DFT results

At the r²SCAN level, sodium zinc phosphate in P2₁/c (remark: without LO-TO splitting) shows a top optical phonon of 1150 cm-1.
At the HSE06 + SOC level, electrons in Ag2ZrTeO6 in R-3 shows a highest power factor over relaxation time (with a coefficient of at least 100 microvolt per K, 300 K) of 7.8 ×10¹⁰ W/(m K² s).
At the r2SCAN+rVV10 level, Bi₂Te in P3̄m1 (remark: may be too low, without LO-TO splitting) shows a highest phonon frequency of 137 cm-1.
According to r²SCAN, AlLaO₆Pt in P312 (at 300 K) has a lattice thermal conductivity of 3.9 W/(m K), an isotopically pure lattice thermal conductivity of 3.9 W/(m K), a lattice thermal conductivity in 100 nm grains of 3.1 W/(m K), a lattice thermal diffusivity of 1.6 mm²/s, an isochoric heat capacity of 2.41 MJ/(m³ K) and a heat capacity weighted anharmonic linewidth percent of frequency of 1.7.
According to HSE, Cu2C5NH4SBr in Pc has an electronic permittivity of 3.82, a refractive index of 1.96, a birefringence of 0.267, a reflectance below the gap of 0.105 and an electronic polarisability of 21.0 Å³ per formula unit.
According to r2SCAN+rVV10, Cd4Te2SeS in I-42m (at 300 K) has a frequency below which heat is carried (50%) of 23 cm-1 and a frequency below which heat is carried (90%) of 64 cm-1.
At the r2SCAN+rVV10 level, rhenium trichloride in R3̄m shows a vibrational free energy (50 K) of 38 meV/atom, a vibrational free energy (100 K) of 34 meV/atom, a vibrational free energy (200 K) of 17 meV/atom, a vibrational free energy (298 K) of -9 meV/atom, a vibrational free energy (600 K) of -134 meV/atom and a vibrational free energy (1000 K) of -357 meV/atom.
At the HSE06 + SOC level, BaN₄ZnZr₂ in Cmcm shows a undoped carriers of each sign (900 K) of 1.3e+16 per cm³.
According to r²SCAN, ZnO in R3m (at 300 K) has a lattice thermal conductivity within one 100 nm grain (a) of 19 W/(m K), a lattice thermal conductivity within one 100 nm grain (b) of 19 W/(m K) and a lattice thermal conductivity within one 100 nm grain (c) of 18 W/(m K).
According to r²SCAN, Bi₂Ca₂O₂S₃ in C2/m (at 300 K) has a lattice thermal conductivity within one 100 nm grain (a) of 1.1 W/(m K), a lattice thermal conductivity within one 100 nm grain (b) of 2.6 W/(m K) and a lattice thermal conductivity within one 100 nm grain (c) of 0.97 W/(m K).
At the r²SCAN level, Cu2AlSe2S in Cc shows a mean on site force constant (Cu) of 84 N/m, a mean on site force constant (Al) of 167 N/m, a mean on site force constant (Se) of 147 N/m and a mean on site force constant (S) of 154 N/m.
At the r2SCAN+rVV10 level, AgSc₅Se₈ in F4̄3m shows an isochoric specific heat at 298 K of 0.342 J/(g K).